Q: What does PBEsol give for the (0001) surface of ordered Sn0.5Ge0.5 in R-3m (7.2 Å layer with hydrogen surface passivation)?
A: The density of states within about 0.2 eV of the Fermi level is 0.025 states/eV per atom.

Task: estimate the r2SCAN result for a (100)-oriented slab of AlCu (approximately 11 Å thick, with In on the outermost Al sites).
Answer: density of states within about 0.2 eV of the Fermi level 0.307 states/eV per atom

Task: estimate the r2SCAN result for the (0 0 1) surface of FeSi-type GaPt (d_slab = 7.5 Å).
Answer: density of states within about 0.2 eV of the Fermi level 0.335 states/eV per atom

Task: estimate the PBEsol result for the (1 0 0) surface of HfNi2Si2 in I4/mmm (d_slab = 7.5 Å).
Answer: density of states within about 0.2 eV of the Fermi level 0.832 states/eV per atom